r2SCAN gives Tl₆UO₁₂ (R-3, No. 148) an E_f of -1.3 eV atom⁻¹.

a study of an altermagnet's splitting in HSE06 (with r2SCAN's k-mesh correction) predicts that NaPrFe₂O₅ (P2₁2₁2₁, No. 19) (remark: from a coarse k-mesh) has an average altermagnetic splitting ⟨ΔE⟩ from HSE06 of 0.014 eV.

optB86b-vdW gives SnSbAsTe (P2₁/m, No. 11) a calculated band-gap energy of 0.0 eV.

HSE06 predicts that Na₂PdTe (P-3m1, No. 164) has a calculated band-gap energy of 0.8 eV.

r2SCAN gives GdFe₃CoB (P6/mmm, No. 191) a net magnetization of 0.2 Bohr magnetons per atom.

r2SCAN+U gives CoOF (P2₁2₁2₁, No. 19) a cell volume per atom of 10 A^3/atom.

PBE gives HfNiP (Pnma, No. 62) a cell volume per atom of 14 A^3/atom.

r2SCAN+rVV10 predicts that Pd₂BeI (P4/nmm, No. 129) has a cell volume per atom of 19 A^3/atom.

r2SCAN gives AlBO₃ (Pbca, No. 61) a theoretical density of 3.69 g/cc, a signed distance to the hull of all other phases (positive above) of 44 meV atom⁻¹ and an E_coh of 6.57 eV atom⁻¹.

r2SCAN+rVV10 predicts that Ba₂AuN (R-3m, No. 166) has an E_f of -0.7 eV atom⁻¹.

PBE gives LuNbCo2Sb2 (I-42d) a theoretical density of 9.26 g/cc and an E_coh of 5.01 eV atom⁻¹.

LDA gives alpha-quartz SiO2 (P3221) a net magnetization of 0.0 Bohr magnetons per atom.

G0W0 from HSE06 predicts that Cs₃Ag₃Sb₂ (R-3m, No. 166) (start: HSE06) has a smallest direct quasiparticle gap from G0W0 on top of HSE06 of 2.42 eV and a minimum direct gap minus fundamental gap (G0W0 on HSE06) of 0.23 eV.

r2SCAN+rVV10 gives Mn₃Re₂Cl₁₄ (C2, No. 5) a highest magnetic moment on any atom of 4.36 μ_B, a Js of 0.24 T and a lowest energy among non-FM spin configurations, referenced to FM of -67 meV per magnetic atom.

Experimentally, TiCl3 (R-3) has a formation enthalpy of -172.5 kcal/mol (BiI3 type, 298 K). r2SCAN+rVV10 gives alpha-TiCl₃ an E_f of -2.0 eV atom⁻¹.

PBE gives HoAu3 (C2/m) a rigidity modulus of 27.8 GPa and a modulus of elasticity in tension of 77 GPa.